Task: estimate the r2SCAN result for an O atom (bonded to 4 In and 1 Zn; 2.74 Å from the defect) at an O vacancy holding one H (charge -1; as H on metal; the missing O was bonded to 2 In and 1 Ga; nearest metals Ga at 1.5 Å, In at 1.8 Å, In at 2.3 Å, Zn at 3.1 Å and Zn at 3.2 Å) in a-InGaZnO₄ cooled at a rate of 3 × 10¹² K/s (remark: such values missed their lab check; a learned potential made the glass; it may ionize in a larger cell; metals trap two of the electrons, and in HSE06 such forms are almost never as stable as charge +1).
Answer: nuclear quadrupole coupling constant C_Q of ¹⁷O 2.72 MHz and quadrupolar asymmetry 0.23